Computed values

Within r2SCAN+rVV10, the reaction [C4H7O]* + HfI4 → I* + [C4H7O]HfI3* at a full inhibitor layer of butanal (bound by butanal → C4H7O* + ½ H2; 3.8 per nm²) on pristine Ru(0001) (1.57 nm² supercell) (remark: not checked against measurements) is found to have an E(adsorbed products) − E(separated reactants) of -1.73 eV. Within optB88-vdW//rev-vdW-DF2, the reaction SiHCl3* → SiCl3* + H* on Mo(111) (remark: not checked against measurements) is found to have an energy change of the surface reaction, each species adsorbed on its own of -2.39 eV. Within optB88-vdW//r2SCAN+rVV10, the reaction TiCl4 → TiCl3* + Cl* on amorphous-like RuO<sub>2</sub> layer on Ru(0001) with 3.8 surface OH per nm² (modelling Ru's native oxide) (1.57 nm² supercell) (remark: not checked against measurements; a structure isn't fully relaxed; its electronic state is in doubt; one patch of a glass that a learned potential made; the reference surface relaxed to a lower form) is found to have a reaction energy with the products still adsorbed and the surface annealed, referenced to the separated reactants of -1.49 eV. the reaction Ta(N(CH3)2)* + H* → Ta* + HN(CH3)2* on Si-terminated TaSi2(10-12) was studied in r2SCAN+rVV10//rev-vdW-DF2 (remark: this method puts whole depositions too far uphill), where its energy change of the surface reaction, each species adsorbed on its own equals 1.21 eV. MoO(OH)Cl<sub>2</sub>(ads) → MoO<sub>2</sub>Cl<sub>2</sub>(ads) + H(ads) on hexagonal MoSi<sub>2</sub>(10-11) (Si termination) was studied in RPBE//rev-vdW-DF2 (remark: this method puts whole depositions too far uphill), where its energy change of the surface reaction, each species adsorbed on its own equals -0.67 eV. C<sub>2</sub>H<sub>5</sub>* dissociation to C<sub>2</sub>H<sub>4</sub>* + H* on the (110) face of the γ phase of TiAl, Al-terminated was studied in r2SCAN+rVV10//rev-vdW-DF2 (remark: not checked against measurements; the slab's lower magnetic state isn't used), where its energy change of the surface reaction, each species adsorbed on its own equals 0.14 eV. The reaction HfCp(NMe2)3 → C11H22HfN3* + H* (by C-H scission; HfCp(NMe2)3 = (cyclopentadienyl)tris(dimethylamido)hafnium) at a full inhibitor layer of HCOOH (bound by HCOOH → CHO2* + ½ H2; 7.4 per nm²), less one molecule per cell, on pristine W(110) (1.48 nm² supercell) was studied in rev-vdW-DF2//r2SCAN+rVV10 (remark: not checked against measurements; a product has no bond to the surface, and might desorb), where its E(adsorbed products) − E(separated reactants) equals 0.00 eV. The reaction NH3(g) → NH2* + H* (dissociative adsorption; NH2 goes to the Ga atom and H to the N atom) at two bonded surface atoms (bare Ga and bare N) on clean (10-10) surface of Al<sub>0.25</sub>Ga<sub>0.75</sub>N (1.29 nm² surface cell) was studied in r2SCAN+rVV10 (remark: not checked against measurements; one random arrangement of the alloy), where its E<sub>rxn</sub> (product vs. separated reactants) equals -2.15 eV. Within rev-vdW-DF2, the reaction Co(CH2CHCH2)* → Co* + CH2CHCH2* on Co/Si-terminated CoSi(100) precovered with 8.5 SiCl per nm² (surface cell area 1.17 nm²) (remark: this method puts whole depositions too far uphill; the layer rearranges into a higher form than its reference, and a lower one may exist; the program warned about an electronic state; an adsorbed state may be short-lived; the search may have missed a lower arrangement of the layer) is found to have an energy change of the surface reaction, each species adsorbed on its own of 0.23 eV. the reaction Ir(EtCp)(chd)* → Ir(cyclo[C(CHCH3)CHCHCHCH])(chd)* + H* on Ir(211) (chd: 1,3-cyclohexadiene) was studied in r2SCAN+rVV10//rev-vdW-DF2 (remark: this method puts whole depositions too far uphill), where its energy change of the surface reaction, each species adsorbed on its own equals -1.29 eV. the H-transfer step from adsorbed CH<sub>2</sub>NCH to the Cu(111) surface, CH<sub>2</sub>NCH* → CH<sub>2</sub>NC* + H* was studied in rev-vdW-DF2 (remark: not checked against measurements), where its energy change of the surface reaction, each species adsorbed on its own equals 0.06 eV. Within r2SCAN+rVV10//rev-vdW-DF2, the dissociation of adsorbed HCN into adsorbed CH and N on Ni/Si-terminated NiSi(010) (b < a < c setting) (remark: not checked against measurements) is found to have an energy change of the surface reaction, each species adsorbed on its own of -0.87 eV. Within r2SCAN+rVV10//rev-vdW-DF2, the reaction cyclo[CH(Si)CHCHCHCH]* → (Cp)* + Si* on Si-terminated C49-TiSi2(021) (axes a < c < b) (remark: not checked against measurements) is found to have an energy change of the surface reaction, each species adsorbed on its own of 0.07 eV. The reaction MoOF4 → MoOF3* + F* (opening one of the surface's Si-O bonds) on a-SiO<sub>2</sub> with an OH site density of 4.1 sites/nm² (1.45 nm² supercell) was studied in optB88-vdW//r2SCAN+rVV10 (remark: not checked against measurements; one patch of a glass that a learned potential made; the slab has a lower form), where its E(adsorbed products) − E(separated reactants) equals -1.41 eV. The reaction SiH2Cl* → SiH2* + Cl* (further dissociation; following SiH2Cl2 → SiH2Cl* + Cl*; the grafted Si is bonded to three Rh of the surface) on bare Rh(111) surface (0.99 nm² surface cell) was studied in rev-vdW-DF2//r2SCAN+rVV10 (remark: not checked against measurements; its electronic state is in doubt; r2SCAN+rVV10's magnetism here may be an artefact), where its Δ<sub>r</sub>E equals -0.52 eV. Within optB88-vdW//rev-vdW-DF2, the reaction SiOC(CH3)(CHC(CH3)(O))* → acac* + Si* on Si-terminated MnP-type RhSi(011) (axes b < a < c) (acac: acetylacetonate) (remark: not checked against measurements) is found to have an energy change of the surface reaction, each species adsorbed on its own of 0.24 eV. Within r2SCAN+rVV10, the reaction O-H* + TiCl4 → O-TiCl3* + HCl (first ligand exchange) on hydroxylated anatase TiO<sub>2</sub>(001) with 4.7×10¹⁴ cm⁻² terminal OH groups (1.28 nm² surface cell) (remark: not checked against measurements; other bonds change too) is found to have a reaction energy from separated reactants to separated products of -0.14 eV, a reaction energy from separated reactants to adsorbed products, before desorption of -0.62 eV and an E<sub>des</sub> of the gaseous product of 0.48 eV. the H-transfer step from adsorbed NH<sub>3</sub> to the Ni(111) surface, NH<sub>3</sub>* → NH<sub>2</sub>* + H* was studied in RPBE//rev-vdW-DF2 (remark: not checked against measurements), where its energy change of the surface reaction, each species adsorbed on its own equals 0.22 eV. CH<sub>2</sub>NH(a) → CHNH(a) + H(a) on the Si-terminated (110) face of Mo<sub>5</sub>Si<sub>3</sub> was studied in optB88-vdW//rev-vdW-DF2 (remark: not checked against measurements), where its energy change of the surface reaction, each species adsorbed on its own equals 0.23 eV. The reaction H* + H* → H2(g) (recombinative desorption) at the two atoms of the upper terrace's last dimer (Si-H and Si-H) on otherwise uncovered (2×1) Si(001) with SB steps in the rebonded configuration (4.73 nm² surface cell) was studied in RPBE//r2SCAN+rVV10 (remark: not checked against measurements; the steps were kept buckled, though a level form with spins is lower in some methods), where its reaction energy with products still adsorbed equals 1.63 eV. the reaction Al(CH3)(Cp)* → Al(Cp)* + CH3* on Al/Sc-terminated Al3Sc(111) was studied in r2SCAN+rVV10//rev-vdW-DF2 (remark: this method puts whole depositions too far uphill), where its energy change of the surface reaction, each species adsorbed on its own equals -0.19 eV. the dissociation of Mo(NH<sub>3</sub>)(OH)* into Mo(NH<sub>3</sub>)* and OH* on Mo/N-terminated β-Mo<sub>2</sub>N(001) was studied in RPBE//rev-vdW-DF2 (remark: this method puts whole depositions too far uphill), where its energy change of the surface reaction, each species adsorbed on its own equals 0.51 eV. Within r2SCAN+rVV10//rev-vdW-DF2, the reaction Al(N(CH3)2)3* + Ti(N(CH3)2)2Cl2* → Al(N(CH3)2)3Cl* + Ti(N(CH3)2)2Cl* on Al-terminated Al3Ti(110) (remark: this method puts whole depositions too far uphill) is found to have an energy change of the surface reaction, each species adsorbed on its own of 0.33 eV. Within rev-vdW-DF2, SiF<sub>3</sub>* ⟶ SiF<sub>2</sub>* + F* at the Si-terminated (011) facet of IrSi (lattice constants b < a < c) (remark: not checked against measurements) is found to have an energy change of the surface reaction, each species adsorbed on its own of -0.47 eV.